{"formula": "Al3GaN3Sb", "sg": "P3m1", "case": "atomically thin sheet, 2L", "xc": "r2SCAN+rVV10", "average nearest-neighbor distance ⟨dNN⟩ [Å]": 2.008, "vertical height h between the lowest and highest atoms [Å]": 24.11, "average layer-to-layer distance [Å]": 13.80}
{"formula": "FeRuLaSi2", "sg": "I-4m2", "case": "Zr(La) defect, substitution level 1/5", "xc": "vdW-DF3-opt2", "remark": "doubtful: it includes the strain energy of another functional's geometry", "substitution energy [eV]": 0.7}
{"formula": "BaIrNiCu", "sg": "R3m", "case": "(11-20) surface, 4.2 Å film", "xc": "PBEsol", "net spin moment [μB/atom]": 0.2}
{"formula": "Pb2SeTe(1 0 0)", "sg": "Pmn21", "case": "d_slab = 6.8 Å", "xc": "HSE06", "average nearest-neighbor distance ⟨dNN⟩ [Å]": 2.849, "z_max − z_min of the slab's atomic positions [Å]": 4.523, "minimum nearest-neighbour distance [Å]": 2.621}
{"formula": "BiInSb6Te12", "sg": "P1", "xc": "r2SCAN+D3(BJ)", "lattice parameter a [Å]": 4.294, "cell parameter along the b axis [Å]": 7.421, "cell parameter along the c axis [Å]": 20.68}
{"formula": "Al2Ti6O", "sg": "Fm-3m", "case": "neutral V(Ti) defect, 36-atom supercell, elemental reference states", "xc": "LDA", "remark": "doubtful: it includes the strain energy of another functional's geometry", "formation energy E_f [eV]": 2.8}
{"formula": "ZnTi(1 0 1)", "sg": "P4/mmm", "case": "d_slab = 4.5 Å", "xc": "LDA", "remark": "doubtful: it includes the strain energy of another functional's geometry", "surface energy [J/m²]": 2.0}
{"formula": "V7Rh", "sg": "Im-3m", "case": "Pt substituting for Rh, 1 in 4", "xc": "r2SCAN", "substitution energy [eV]": -0.5}
{"formula": "MnMgRb2F6", "sg": "Fm-3m", "case": "In(Mg) defect, substitution level 1/4", "xc": "r2SCAN+rVV10", "remark": "doubtful: the run may have ended in a false, metastable or unconverged electronic or spin state", "M_tot per cell [μ_B]": 21}
{"formula": "Hf2Ta3Si4", "sg": "P21/c", "case": "(010) surface, 10.2 Å film", "xc": "HSE06", "remark": "doubtful: the average over energy may be far from the value at the Fermi level itself, and can even change the other way", "N(E) within ~0.2 eV of EF [states/eV per atom]": 0.313}
{"formula": "Ni4CeMg", "sg": "F-43m", "case": "Li(Mg) defect, substitution level 1/8", "xc": "r2SCAN", "remark": "doubtful: the moment doesn't fit the electron count, so bands are partly filled on this k-mesh", "M_tot per cell [μ_B]": 1.186, "maximum local spin moment [μ_B]": 0.136}
{"formula": "IrFe5(1 0 1)", "sg": "P4/mmm", "case": "d_slab = 10.7 Å", "xc": "PBEsol", "surface energy [J/m²]": 2.9}
{"formula": "CaSr6Ba2", "sg": "C2/m", "xc": "r2SCAN+SOC", "remark": "doubtful: it includes the strain energy of another functional's geometry", "ΔEf [eV atom⁻¹]": 0.0}
{"formula": "BaPdGa", "sg": "P213", "case": "(001) surface, 10.2 Å film", "xc": "HSE12", "computed band gap Eg [eV]": 0.0}
{"formula": "SnTi2", "sg": "P63/mmc", "case": "Ca(Sn) defect, substitution level 1/12", "xc": "PBEsol", "remark": "doubtful: the average over energy may be far from the value at the Fermi level itself, and can even change the other way", "N(E) within ~0.4 eV of EF [states/eV per atom]": 1.007}
{"formula": "Fr2HCl", "sg": "R-3m", "case": "neutral Fr vacancy, 28-atom cell", "xc": "RS-DDH", "remark": "doubtful: the k-mesh, or the interpolation on it, may be too coarse", "computed widest DOS gap near the Fermi level EF [eV]": 3.131, "computed HOMO-LUMO gap [eV]": 1.442}
{"formula": "HgAgRbSe2", "sg": "C2/m", "case": "Cd(Ag) defect, substitution level 1/6", "xc": "r2SCAN", "substitution energy [eV]": -0.3}
{"formula": "Hf3MgN4", "sg": "Pm-3m", "case": "neutral V(N) defect (next to 4 Hf and 2 Mg), periodic cell with 32 atoms", "xc": "r2SCAN", "mean radial displacement of the defect's first coordination shell (positive outward) [Å]": 0.061, "maximum host-atom displacement [Å]": 0.091}
{"formula": "Ag6AuCu3", "sg": "C2", "xc": "r2SCAN", "remark": "doubtful: the cell and its end members may not have kept one structure", "ΔH_mix relative to Au2Ag3 (Immm) and Cu2Ag3 (Immm) [meV atom⁻¹]": 6.903}
{"formula": "Ru2ScKO6(1 0 0)", "sg": "Imm2", "case": "d_slab = 8.4 Å", "xc": "HSE06", "net spin moment [μB/atom]": 0.4}
{"formula": "Sn4Au", "sg": "I41/a", "xc": "r2SCAN", "computed band gap Eg [eV]": 0.0}
{"formula": "Al5In3P6Sb2", "sg": "Cm", "case": "neutral V(In) defect (site 1 of 3), 48-atom supercell, elemental reference states", "xc": "HSE06", "remark": "doubtful: it includes the strain energy of another functional's geometry", "formation energy E_f [eV]": 4.0}
{"formula": "NiAs-type ScTe", "sg": "P63/mmc", "case": "Nb(Sc) defect, substitution level 1/24", "xc": "r2SCAN", "lattice parameter a [Å]": 4.118, "cell parameter along the c axis [Å]": 6.936, "doped-site bond distance d_avg, averaged over the 6 nearest neighbours [Å]": 2.910, "ΔV/V (per-atom volumes) [%]": -0.919}
{"formula": "Pd3Pt(1 0 0)", "sg": "I4/mmm", "case": "d_slab = 3.9 Å", "xc": "mBEEF", "remark": "doubtful: it includes the strain energy of another functional's geometry", "surface energy [J/m²]": 1.6}